Calculated properties

Crystal, Space group, Method, Magnetic moment [μB/atom]
Ti2C (dititanium carbide), P-3m1, optB86b-vdW, 0.00
CrP2N5, C2/c, r2SCAN+rVV10, 0.12
Sc2S5, Fmmm, r2SCAN+rVV10, 0.00
ReCeCl7, P4_2/mmc, r2SCAN+U, 0.00